With r²SCAN, we obtain for the yttrium vanadium germanide YV2Ge2 in I4/mmm a N(E_F) of 0.42 per eV per atom.